Simulation summary

According to DFT (PBEsol), Fe4Co4N [I4/mmm] (+3.6% shear strain between [110] and [001]) has a total magnetic moment per atom of 1.7 Bohr magnetons per atom.